Simulation summary

Crystal, Symmetry, System, Functional, Remark, Result
InSb (F-43m) with Al replacing 3.12% of the In atoms (4.5×10²⁰ cm⁻³), -, "neutral dopants in a periodic supercell, lattice constants fixed at the undoped r2SCAN+rVV10 values, without SOC", HSE06 on r²SCAN geometries, not checked against measurements, number of free carriers per dopant in the host's bands 0.00; calculated band gap of the undoped host 0.317 eV; calculated gap between the doped cell's filled and empty bands (at the sampled k-points) 0.337 eV
clean Co(0001), -, "C atom (in C2H6Al; bonded to 3 H and Al; C-Al 2.02 Å) of the adsorbed product of the step AlHMe2 → AlMe2* + H*, areal coverage of 1.19 per square nanometer", RPBE ΔSCF on r²SCAN+rVV10 geometries, "its lab check passed, but had no case like this; the product may have lower forms", "core-level C 1s binding energy (from the Fermi level, calibrated to one measured line) 283.13 eV"
the reaction Si3H8* → SiH3SiHSiH3* + H* on Si-terminated C54-TiSi2(111) precovered with 3.7 N(CH3)2 per nm², -, 1.36 nm² cell, harmonic transition-state theory on optB88-vdW//rev-vdW-DF2, "the same calculation in rev-vdW-DF2 missed its lab check on clean surfaces' barriers; the layer rearranges into a higher form than its reference, and a lower one may exist; any barrier to entering the layer is left out", "log10 of the reaction probability per collision from the gas (300 °C, if the layer doesn't block it) -6.2"
amorphous In-Zn oxide (In:Zn = 2:1), -, "H atom (of a hydroxyl; nearest O at 0.997 and 1.69 Å; its O has In at 2.08 Å (which has 5 O), In at 2.10 Å (5 O)) at interstitial H (charge +1; as a hydroxyl; nearest metals Zn at 2.5 Å, In at 2.6 Å, In at 2.7 Å, In at 3.1 Å and Zn at 3.1 Å)", LAK on r²SCAN geometries, "such values missed their lab check, which had only other elements; a learned potential made the glass; includes a lasting rearrangement of the glass", quadrupole coupling C_Q of ²H 0.197 MHz; field-gradient asymmetry η 0.11
bixbyite In₂O₃, -, "substitutional nitrogen on the oxygen site next to substitutional nitrogen on the oxygen site (N_O–N_O), charge +1, C2 symmetry, atom: one of the defect's two N, with 1 N, 3 In and 1 O as neighbours", r2SCAN meta-GGA, -, "on-site force constant (stiffest axis, with all other atoms held) 27.8 eV/Å²; on-site force constant (middle axis, with all other atoms held) 9.83 eV/Å²; on-site force constant (softest axis, with all other atoms held) 9.60 eV/Å²"
gaseous CrO2(OiPr)2, -, name: diisopropoxodioxochromium, B2GP-PLYP-D3(BJ)//ωB97X-D3(BJ), not checked against measurements; the double hybrid and the other functionals disagree; spin-contaminated; the ion is at best metastable, adiabatic ionization energy 12.52 eV
"4H-SiC(0001), with one H on each top Si atom", -, "etch step (*C)3Si• + SF6(g) → (*C)3SiF + SF5(g) (the dangling bond taking F from SF6), 0.98 nm² cell", HSE06-D3(BJ)//r²SCAN+rVV10, not checked against measurements; on the hexagonally stacked one of this polytype's two terraces, "adsorption energy before reaction (negative if bound) -0.17 eV; reaction energy (from the separated reactants to the separated products) -2.25 eV; reaction energy (from the separated reactants to the adsorbed products, before desorption) -2.51 eV; desorption energy of the gaseous product 0.26 eV"
Ca on Ga's site with added H near the interface of Si3N4 on the polar faces of GaN, -, 3.0 Å into the GaN from its (0001) gallium-face interface with Si₃N₄ (interface 1), HSE06 hybrid DFT, one site in one model; shallow levels aren't counted; its depth differs with its charge, stable charge across the gap of GaN 0.00 e
ordered Hf₀.₅Zr₀.₅O₂, Pc, "substitutional strontium on the hafnium site next to substitutional silicon on the hafnium site (Sr_Hf–Si_Hf), ordered phase of the alloy, minimum-energy defect configuration at each q", r2SCAN meta-GGA, not checked against measurements, "relaxation volume (charge -2, Fermi level at the valence band top) 11.0 Å³; relaxation volume (charge -2, Fermi level at the conduction band bottom) 6.8 Å³; slope of the formation energy with tensile biaxial strain in the (001) plane (charge -2, Fermi level at the valence band top) -186 meV/%; slope of the formation energy with tensile strain under uniaxial stress along [100] (charge -2, Fermi level at the valence band top) -21 meV/%"
TiN(111)/orthorhombic Hf₀.₅Zr₀.₅O₂/TiN(111) stack with 5.6 additional O atoms per nm², -, added F atom (bonded to 3 Hf at 2.14 to 2.65 Å and 1 Ti at 2.56 Å; 2.4 Å into the orthorhombic Hf0.5Zr0.5O2 from the electrode's outer plane that the polarization points towards) at interstitial F (2.4 Å into the orthorhombic Hf0.5Zr0.5O2 from the electrode's outer plane that the polarization points towards) in a stack, r2SCAN meta-GGA, one small model of the interface; the oxide has a head-to-head domain wall, Bader charge of F (ground state) -0.80 e; gain of electrons on the atom with a core hole (in the bands within about 1 eV of the Fermi level) 0.00
Ag substituting for Cu at the coincidence interface of Al-terminated θ-CuAl2(001) with TiN(001), -, "one solute atom per 0.72 nm², matched at 1:4 surface cells, rotated by 0°, TiN strained by 0.3% and 0.3%", RPBE, "the same calculation in r2SCAN missed its lab check; an idealized interface, with no sites tried inside the TiN", Rice-Wang change in the work of separation per solute atom (negative if embrittling) (solute on the TiN fracture surface) 1.62 eV
amorphous In-Ga-Zn oxide (In:Ga:Zn = 2:1:1), -, "In atom (with a share of the trapped electrons; neighbours O at 2.10, 2.13, 2.25 and 2.35 Å; nearest metal Ga at 2.65 Å; 1.73 Å from the defect) at an O vacancy with one H 2.6 Å away (charge -1; as H on metal; the missing O was bonded to 1 In, 1 Ga and 2 Zn; the metals nearest to the vacant site are Ga at 1.6 Å, In at 1.7 Å, Zn at 2.2 Å, Zn at 2.3 Å and Zn at 3.6 Å)", r2SCAN meta-GGA, "a learned potential made the glass; metals trap two of the electrons, and in HSE06 such forms are almost never as stable as charge +1", gain of s electrons in the atom's sphere (relative to the same atom without the defect) 0.11
bare GaAs(110), -, "Ti atom (bonded to 4 Cl, and to As of the surface) of intact adsorbed TiCl4, coverage 0.74 per nm²", r²SCAN ΔSCF on r²SCAN+rVV10 geometries, not checked against measurements; less sure for a transition metal in a compound, initial-state part of the Ti 2p3/2 shift (relative to Ti bonded to 4 Cl in gaseous TiCl4) -0.78 eV
OH adsorbed on bare amorphous Al2O3, -, "coverage 0.90 per nm², intact", RPBE-D3//r²SCAN+rVV10, "not checked against measurements; one small patch, and a learned potential made the glass; a bond of the surface opens", adsorption energy (negative if bound) -1.98 eV
NiSi2, -, "open step along [11-2] on the (111) surface, fluorite structure, unreconstructed, terrace ending in a whole Si-Ni-Si layer, one layer high, from the vicinal (597) surface with terraces 13.3 Å wide, lowest-energy edge termination in PBEsol at midway chemical potentials, whose least coordinated atom is Si with 5 neighbours, stoichiometric", r²SCAN+rVV10 on rescaled PBEsol geometries, such dipoles came out smaller than the few measured ones, step dipole moment per period (positive if it lowers the work function) -0.453 D
"thermal ALD of Mo5Si3 on Si-terminated Mo5Si3(110) from MoCl5, then Si2Cl6, then H2", -, "doses: 10 Pa for 2 s then 100 Pa for 10 s then 100 Pa for 10 s, with 5 s purges", a mean-field microkinetic model on rev-vdW-DF2 (worse than guessing on published processes), "this model missed its lab check; saturation is unsure, as dense layers rebuild the surface; no growth of Mo5Si3; that may be false, as this functional puts deposition too far uphill", net Mo growth per cycle (300 °C) 0.00 atoms/nm²; net Si growth per cycle (300 °C) 0.00 atoms/nm²; net Mo growth per cycle (400 °C) 0.00 atoms/nm²; net Si growth per cycle (400 °C) 0.00 atoms/nm²
gaseous Si(nBu)Cl3, -, name: butyltrichlorosilane, CCSD(T)//ωB97X-D3(BJ), -, adiabatic electron affinity 0.23 eV
a-In-Si-O (In:Si = 14:1) containing an H_i defect, -, "152-atom cell, configuration 5", HISS + transition-state theory with r²SCAN prefactors, "a learned potential made the glass; the activation energy is too high, to judge by measurements on In-Ga-Zn oxides", "log10 of the defect's diffusivity in cm²/s (charge +1, at 100 °C) -20.4; log10 of the defect's diffusivity in cm²/s (charge +1, at 200 °C) -16.4; log10 of the defect's diffusivity in cm²/s (charge +1, at 300 °C) -13.9; log10 of the defect's diffusivity in cm²/s (charge +1, at 400 °C) -12.1"
the reaction Ru(cyclo[CH2CHCHCHCHCH])(CO)3* → Ru(CO)3* + cyclo[CH2CHCHCHCHCH]* on Al/Ru-terminated RuAl(110), -, -, harmonic transition-state theory on r²SCAN+rVV10//rev-vdW-DF2, the same calculation in rev-vdW-DF2 missed its lab check on barriers; a ligand is bound by another atom than usual; an earlier saddle may be higher; the slab's lower magnetic state isn't used, log10 of the forward rate constant in s⁻¹ (200 °C) 9.3; log10 of the forward rate constant in s⁻¹ (300 °C) 10.1; log10 of the forward rate constant in s⁻¹ (400 °C) 10.7
Ir(hfac)(CO)₂* → Ir(CF₃C(O)CC(CF₃)O)(CO)₂* + H* on Ir(111) at 4.3 C₂H₅ per nm² precoverage, -, "1.61 nm² cell, hfac: hexafluoroacetylacetonate", RPBE//rev-vdW-DF2, "the barrier may be too high, as the path starts above the reactants' lowest state; the reactant is unbound in this method, so this means little", activation barrier from the adsorbed reactant 2.29 eV
clean Au(111), -, "ordered monolayer of the amine C18H39N (R-NH2 → RNH2*, R = octadecyl), molecules packed at 4.58 per nm², 1 to a cell", BEEF-vdW on rev-vdW-DF2 geometries, this kind of calculation missed its lab check; such changes were mostly too negative; without the herringbone reconstruction, change in work function on coating -2.54 eV
amorphous In-Ga oxide (In:Ga = 1:5), -, "O atom (bonded to 2 Ga at 1.79 to 1.80 Å), defect-free, quenched sample 3", HSE06 on r²SCAN geometries, such values missed their lab check; a learned potential made the glass, quadrupole coupling C_Q of ¹⁷O -7.20 MHz
TiC, Fm3̄m, "nitrogen trapped by the carbon vacancy, N neighboring 6 Ti, incl. C vacancy formation, μ_N from NH₃ with H₂ as product, μ_C from pure C", PBEsol on rescaled r²SCAN geometries, not checked against measurements, solution energy (without zero-point energy) -1.12 eV; solution energy (with zero-point energy from r2SCAN) -1.53 eV
P migration (outward) at PtSi(011) (Si termination), -, "b < a < c, P coverage 1.3 nm⁻², from the lowest-energy site at 2.37–4.73 Å depth to that at ≤ 2.37 Å", BEEF-vdW on rescaled rev-vdW-DF2 geometries, "not checked against measurements; metastable, as a structure with a displaced host atom lies lower; the saddle leads to a state with a displaced host atom; not the effective barrier, as the route passes a lower minimum that would trap the atom", energy of the saddle point relative to the starting site (without zero-point energy) 1.11 eV